r²SCAN+rVV10 gives a neutral Tl monovacancy (V$_{Tl}$) (site 1 of 2) in Tl$_{2}$BiAsTe$_{4}$ (P2/m) (relative to the pure elements, supercell of 32 atoms) (remark: doubtful: the cell's symmetry or starting geometry may have kept it from a lower structure) an E$_{f}$ of 1.0 eV. vdW-DF3-opt1 gives a (001) film of InSn2 (about 7 Å thick, with Pb for the outermost Sn) (remark: doubtful) a DOS near E$_{F}$ (about ±0.2 eV) of 0.551 states/eV per atom. r2SCAN meta-GGA gives HfPtSi (P21/m) an a of 6.559 Å, a unit-cell parameter b of 3.915 Å and a lattice constant c of 11.24 Å. HISS predicts that Zr$_{2}$TiSn (P4/mmm) has a DOS near E$_{F}$ (about ±0.4 eV) of 0.818 states/eV per atom. PET-MAD-S 1.6 (machine-learned potential) gives CsHBr2 (I4/mcm) an incompressibility of 11 GPa. DFT-LDA gives Zr$_{6}$GaBi$_{2}$ (P-62m) a DOS near E$_{F}$ (about ±0.2 eV) of 0.379 states/eV per atom. HSE06 hybrid DFT gives the (11-20) surface plane of Cs$_{5}$AuAs$_{2}$ (R-3m) (d$_{slab}$ = 9.2 Å) a surface energy γ of 0.3 J/m^2. MN15-L predicts that Ga-site Pb (Pb$_{Ga}$) (site 3 of 7) in Ga$_{7}$PAs$_{5}$Sb (P1) (1/14 substitution) has a calculated largest gap near E$_{F}$ of 0.380 eV and a calculated E$_{LUMO}$ − E$_{HOMO}$ of 0.000 eV.